| crystal | case | method | remark | molecular ΔE_ads (negative for binding) [eV] |
|---|---|---|---|---|
| amorphous SiO2 surface with an OH density of 4.1 nm⁻² | bis(2,4-dimethylpentadienyl)ruthenium adsorbed on a full inhibitor layer of (dimethylamino)trimethylsilane (bound by SiMe3(NMe2) + H* → SiC3H9* + C2H7N; 2.8 per nm²), 1.45 nm² surface unit cell | HSE06-D3(BJ)//r2SCAN+rVV10 | not checked against measurements; one patch of a glass that a learned potential made; the slab has a lower form | -0.65 |
| clean Mo(110) surface | tricarbonyl(trimethylenemethane)ruthenium adsorbed on a full inhibitor layer of butylphosphonic acid (bound by BuPO3H2 → PC4H10O3* + ½ H2; 5.9 per nm²), 1.54 nm² surface unit cell | r2SCAN+rVV10 | not checked against measurements | -0.37 |
| clean Ru(0001) surface | bis(ethylcyclopentadienyl)ruthenium adsorbed on a full inhibitor layer of butanoic acid (bound by nPrCOOH → C4H7O2* + ½ H2; 6.3 per nm²), 1.57 nm² surface unit cell | rev-vdW-DF2//r2SCAN+rVV10 | not checked against measurements | -0.50 |
| amorphous Si3N4 with surface densities of 4.3 NH2 and 4.3 NH per nm² | (tert-butyl)(dimethylamino)dimethylsilane adsorbed, 1.16 nm² surface unit cell | ωB97M-V//r2SCAN+rVV10 | not checked against measurements; one patch of a glass that a learned potential made; the slab has a lower form | -0.80 |